IrAl(110) surface (CsCl prototype) with one oxygen adatom per simulation cell (101 Å² surface cell) was studied in r²SCAN, where its mean Al–O bond distance across the interface between added atoms and substrate equals 1.82 Å and its mean Ir–O bond distance across the interface between added atoms and substrate equals 2.21 Å.